DFT results

Q: What does rev-vdW-DF2//r2SCAN+rVV10 give for the reaction Ga* + NbCl5(g) → [1 Nb in Ga's place, with 2 Cl adsorbed]* + GaCl3(g) at a top Ga atom (originally bonded to 3 O) on clean (010) facet of β-Ga$_2$O$_3$ (1.37 nm² surface cell) (remark: not checked against measurements; the surface is metastable, as it has a lower form)?
A: The calculated reaction energy of the conversion reaction is -4.09 eV.

Q: What does DD-RSH-CAM give for a Sb atom occupying a Se lattice site (Sb$_{\mathrm{Se}}$) in GeAsSe (Pnna) (remark: this method missed its lab check on levels)?
A: The zero-phonon line for hole capture in charge state -1 is 1.48 eV, the relaxation energy for hole capture in charge state -1 is 0.14 eV, the ⟨ħω⟩ (h⁺ capture, initial q = -1) is 24 meV, the Huang–Rhys factor S (lower bound, hole capture, q = -1) is 5.9, the classical activation barrier to radiationless hole capture at a centre of charge -1 is 3.09 eV and the PL band maximum ħω_max for radiative capture of a VBM hole in charge state -1 is 1.33 eV.

Q: What does HSE06 on r2SCAN geometries give for an O atom (bonded to 1 Ga and 2 Zn; to 1 Ga and 3 Zn without the defect; 2.76 Å from the defect) at interstitial H (charge -1; as a hydroxyl; nearest metals Ga at 2.5 Å, Ga at 2.5 Å, Zn at 2.5 Å, Zn at 2.6 Å and Zn at 2.8 Å) in amorphous Ga-Zn oxide (Ga:Zn = 1:1) (remark: such values missed their lab check; a learned potential made the glass; metals trap two of the electrons, and in HSE06 such forms are almost never as stable as charge +1)?
A: The electric quadrupole coupling constant C_Q of the O-17 nucleus is 5.12 MHz.

Task: estimate the ωB97X-D3(BJ) result for the transition state of the gas-phase reaction Si(CH3)3(NHSi(CH3)3) + Si(OH)(OSiH3)3 → Si(CH3)3(OSi(OSiH3)3) + Si(CH3)3(NH2) (singlet path; second reactant: a molecular model of a lone silanol; surface modeled: silica).
Answer: forming H–N bond length 1.04 Å and MBO(H···N) for the bond being formed 0.83

Task: estimate the r2SCAN+rVV10 result for Nd-doped monoclinic HfO$_2$ (P21/c) with Nd on 6.25% of cation sites and charge-compensating vacancies on 1.56% of O sites (σ = 0, single SQS configuration, Hf$_{30}$Nd$_2$O$_{63}$) (remark: not checked against measurements).
Answer: shortest lattice parameter of the pseudocubic cell 5.112 Å, length of the middle pseudocubic axis 5.219 Å and length of the longest pseudocubic cell edge 5.271 Å

Q: What does rev-vdW-DF2 give for Ti in place of one Pt atom 4.6 Å below the Pt(111) surface (remark: this method missed its lab check on pure metals)?
A: The energy to replace one platinum atom with titanium using the elemental solids as reservoirs is -4.00 eV.

Q: What does LAK with a full core hole on r2SCAN geometries give for an O atom (neighbours Ga at 1.82 Å (which has 4 O), In at 2.06 Å (5 O), In at 2.15 Å (5 O)) in amorphous 4:2:3 indium-gallium-zinc oxide (defect-free, melt-quenched sample 4, broadened by 1 eV, energy scale aligned to the experimental peak of ZnO) (remark: such values missed their lab check; a learned potential made the glass)?
A: The O K-edge XANES peak energy (peak 5 of 5) is 547.1 eV.

Task: estimate the RPBE result for B migration by the interstitial mechanism in Mo (Im-3m) (path: the lowest for long-range travel) (remark: the same calculation in PBEsol missed its lab check).
Answer: lowest principal value of the elastic dipole difference, saddle point minus orientation-averaged ground state (positive = expansive) -9.9 eV, ΔP$_2$ (ΔP$_1$ ≤ ΔP$_2$ ≤ ΔP$_3$), principal values of the saddle-point elastic dipole minus the orientation-averaged ground-state dipole, positive = expansive 6.5 eV and largest principal value of the saddle-point elastic dipole tensor relative to the orientationally averaged ground-state dipole tensor (positive for lattice expansion) 6.5 eV